Computed values

With DFT (PBE), we obtain for CaAu3 (Pm-3m) an enthalpy of formation of -0.50 eV atom⁻¹.

Calculations on CsCrCl3 (No. 221) with r2SCAN+U+rVV10 yield a largest atom-resolved magnetic moment of 3.59 μB, a saturation magnetization of 0.37 T, an unsigned degree of spin polarisation at EF of 100 % and an E(lowest non-FM order) − E(FM) of 47 meV per magnetic atom. Experiment gives CsCrCl3 (phase not stated) an ordered moment of 3.2 μB (for Cr, neutron diffraction).

With hybrid DFT (HSE06), we obtain for SrB2O3F2 (No. 185) a theoretical electronic band gap of 8.82 eV.

Calculations on RaBa2Ac2Sb2Se3 (No. 160) with r2SCAN+rVV10 yield a volumetric mass density of 6.26 g/cm3 and a cohesive energy per atom of 4.71 eV atom⁻¹.

Calculations on BaPb3-type YAl3 with DFT (r2SCAN) yield a V/N of 19.4 Å^3/atom.

Calculations on NiMnTiO4 (No. 74) with r2SCAN+U yield a V/N of 11.1 Å^3/atom.

Calculations on NiCoTe2 (P-3m1) (no spin) with DFT (r2SCAN) yield a modulus of elasticity in shear of 43 GPa and an E-modulus of 115 GPa.

Calculations on Li5GeN3 (No. 9) with hybrid DFT (HSE06) yield a theoretical smallest direct band-gap energy Eg,dir of 3.98 eV.

With DFT (r2SCAN), we obtain for U7B2C7 (No. 65) a V/N of 14.2 Å^3/atom.

With DFT (r2SCAN), we obtain for RbCuS (No. 194) a magnetization M of 0.00 μB/atom.

Calculations on ScRhAl (No. 62) with DFT (r2SCAN) yield a volumetric mass density of 5.72 g/cm3, a cohesive energy per atom of 5.32 eV atom⁻¹ and a density of states at the Fermi level of 0.57 per eV per atom.

With r2SCAN+D4, we obtain for ArAs2 (No. 164) a theoretical electronic band gap of 1.94 eV.

With DFT (r2SCAN), we obtain for SrGe(BO3)2 (Pa-3) (no spin) an enthalpy of formation of -2.47 eV atom⁻¹.

With DFT (r2SCAN), we obtain for CuPtF6 (No. 2) an enthalpy of formation of -1.66 eV atom⁻¹.

With r2SCAN+U, we obtain for Cr3V2O10 (P42/mnm) a largest atom-resolved magnetic moment of 2.20 μB, a saturation magnetization of 0.64 T, an unsigned degree of spin polarisation at EF of 100 % and an E(lowest non-FM order) − E(FM) of 6.7 meV per magnetic atom.

With r2SCAN+D4, we obtain for TaI4Br (No. 12) a theoretical electronic band gap of 1.28 eV.